When CaS3Sn2 [P2_1/m] is calculated with r2SCAN, the nearest neighbours (Sn–S) is 2.56 Å and the nearest neighbours (Ca–S) is 2.82 Å.

When C9H14CdKN3O10 [P-1] is calculated with r²SCAN+SOC, the valence spin splitting is 0.00 meV, the valence spin splitting coefficient α is 0.00 eV Å, the conduction spin splitting is 0.00 meV and the conduction spin splitting coefficient α is 0.00 eV Å.